Sc4PtCu2Ga [R-3m] by DFT (PBEsol) → density of states within about 0.4 eV of the Fermi energy 0.692 states/eV per atom
LaPd2Sb2 [Cmme], Ca(La), site fraction 1/6 by DFT (r2SCAN) → density of states within about 0.4 eV of the Fermi energy 0.396 states/eV per atom
Ti6N [C2/m], W(Ti), site fraction 1/24 by TM → density of states within about 0.4 eV of the Fermi energy 0.913 states/eV per atom
CaCu2Pd2Zn2 [Imm2] by DFT (PBEsol) → density of states within about 0.4 eV of the Fermi energy 0.292 states/eV per atom, energy relative to the composition-weighted average of CaCu4Zn2 and CaPd4Zn2 in their I4/mmm forms -50.88 meV atom⁻¹
ordered Hf2Se0.5S0.5 [P-6m2] by hybrid DFT (HSE06) → density of states within about 0.4 eV of the Fermi energy 0.366 states/eV per atom
TiAgZn6 [P4/mmm], Sc substituting for Ti, 1 in 4 by hybrid DFT (HSE06) → density of states within about 0.4 eV of the Fermi energy 0.289 states/eV per atom
Ag3Te [C2/m] by DFT (PBEsol) → density of states within about 0.4 eV of the Fermi energy 0.240 states/eV per atom
Ta2MoSi2 [P4/mbm], Ge(Si), site fraction 1/12 by r²SCAN-L → density of states within about 0.4 eV of the Fermi energy 0.576 states/eV per atom